CoSi2 (space group Fm-3m), slip by 1/2[1-10] on the (111) plane, cut at d = 1.52 Å, normal strain ε⊥ = +3% (tension positive), with the work term of the constant normal stress included by LDA on r2SCAN geometries (remark: not checked against measurements) => unstable stacking fault energy (relaxed only along the normal) 1762 mJ/m²
Ti (space group P63/mmc), slip by 1/3[1-100] on (0001), under 3% tensile strain along the plane's normal, counting the work against that constant stress by LDA on r2SCAN geometries (remark: not checked against measurements; the true top may lie between two points) => unstable stacking fault energy (relaxed only along the normal) 365 mJ/m², fault energy after the whole slip (relaxed only along the normal) 308 mJ/m²
PbS (space group Fm-3m), slip by 1/2[1-10] on (111) by PBEsol on r2SCAN geometries (remark: not checked against measurements; the crystal is soft or unstable, so it depends on the cell's height) => unstable stacking fault energy (also relaxed sideways) 358 mJ/m²
Al2O3 (space group R-3c), slip by 1/3[2-1-10] on the (01-12) plane, interplanar spacing 1.35 Å at the slip plane by HSE06 on r2SCAN geometries (remark: not checked against measurements; a relaxation didn't converge; the crystal came apart on this path, so it's no barrier to slip) => unstable stacking fault energy (relaxed only along the normal) 4431 mJ/m²
ZnS (space group F-43m), slip by 1/2[1-10] on the (111) plane, shuffle plane, 2% in-plane biaxial tension by HSE06 on r2SCAN geometries (remark: not checked against measurements) => unstable stacking fault energy (also relaxed sideways) 871 mJ/m²
InP (space group F-43m), slip by 1/6[11-2] on (111), in the glide set by r2SCAN meta-GGA (remark: not checked against measurements) => unstable stacking fault energy (relaxed only along the normal) 1105 mJ/m², fraction of the slip at the energy's maximum (relaxed only along the normal) 0.5, greatest restoring stress (relaxed only along the normal) 14.97 GPa, fault energy after the whole slip (relaxed only along the normal) 23.1 mJ/m²
RuSi (space group Pm-3m), glide by [001] on the (100) slip plane by PBEsol on r2SCAN geometries (remark: not checked against measurements) => unstable stacking fault energy (relaxed only along the normal) 1402 mJ/m²
GaN (space group P63mc), slip by 1/3[-12-10] on (10-10), between atomic planes 0.92 Å apart, between its closer planes by LDA on r2SCAN geometries (remark: not checked against measurements) => unstable stacking fault energy (also relaxed sideways) 2825 mJ/m²
TiSi2 (space group Fddd), slip by [010] on (001), between atomic planes 2.13 Å apart, axes b < a < c by LDA on r2SCAN geometries (remark: not checked against measurements) => unstable stacking fault energy (relaxed only along the normal) 2080 mJ/m²
Si (space group P63/mmc), slip by 1/3[2-1-10] on the (0001) plane, shuffle-type slip plane by LDA on r2SCAN geometries (remark: not checked against measurements) => unstable stacking fault energy (relaxed only along the normal) 1659 mJ/m²
BN (space group F-43m), slip by 1/2[1-10] on the (111) plane, shuffle-set slip, εzz = −3% (z along the slip-plane normal), with the work term for the corresponding constant stress by HSE06 on r2SCAN geometries (remark: not checked against measurements) => unstable stacking fault energy (also relaxed sideways) 7843 mJ/m²
Pd (space group Fm-3m), slip by 1/6[11-2] on the (111) plane, compressed by 3% perpendicular to the plane, with the work term for that constant stress included by PBEsol on r2SCAN geometries (remark: not checked against measurements) => unstable stacking fault energy (relaxed only along the normal) 332 mJ/m², fault energy after the whole slip (relaxed only along the normal) 205 mJ/m²
AlAs (space group F-43m), slip by 1/2[1-10] on the (111) plane, glide set by PBEsol on r2SCAN geometries (remark: not checked against measurements) => unstable stacking fault energy (relaxed only along the normal) 3644 mJ/m²
TiAl (space group P4/mmm), slip by 1/2[1-10] on the (111) plane, 2% in-plane biaxial tension (strain) by LDA on r2SCAN geometries (remark: not checked against measurements) => unstable stacking fault energy (relaxed only along the normal) 969 mJ/m²
SnO2 (space group P42/mnm), slip by [100] on (001), between atomic planes 1.60 Å apart by HSE06 on r2SCAN geometries (remark: not checked against measurements) => unstable stacking fault energy (relaxed only along the normal) 4584 mJ/m²
ZnO (space group P63mc), slip by 1/3[-12-10] on the (10-10) plane, short-spacing cut, adjacent atomic layers separated by 0.93 Å by r2SCAN meta-GGA (remark: not checked against measurements) => unstable stacking fault energy (also relaxed sideways) 1534 mJ/m², fraction of the slip at the energy's maximum (also relaxed sideways) 0.5